Simulation summary

When SrBa2Zn2Ga2 (space group R-3m) is calculated with AM05, the density of electronic states g(E) within roughly 0.2 eV on either side of the Fermi level is 0.652 states/eV per atom. We ran HISS on Al₂SrS₄ (space group I422) and found that its computed direct gap E_g,dir is 5.501 eV, its hole eff. mass (directional harmonic avg.) is 1.261 m_e, its isotropic shear modulus μ (Hill approximation) is 25.17 GPa, its Young's modulus E in the Hill approximation is 62.40 GPa, its elastic stiffness constant C11 is 59.96 GPa and its elastic stiffness constant C12 is 23.35 GPa.